Crystal  Symmetry  System  Theory  Result  expt.
MgScAlO4  #160  -  DFT (PBEsol)  a 3.242 Å; unit-cell edge length c 24.84 Å; ρ_calc 3.531 g/cm^3; average distance from each atom to its closest neighbor 1.929 Å; min. internuclear distance 1.853 Å  -
NaCl-type BaS (110) surface  -  thickness t = 6.7 Å  DFT (PBEsol)  calculated VBM–CBM gap 1.18 eV  bulk BaS (Fm-3m): band gap 4.0 eV
chalcopyrite AgGaSe2 (110) surface  -  thickness t = 8.4 Å  DFT (PBEsol)  E_vac − E_VBM 5.68 eV  -
AuNiSb2  #164  -  DFT (PBE)  ΔE_f -0.17 eV atom⁻¹  -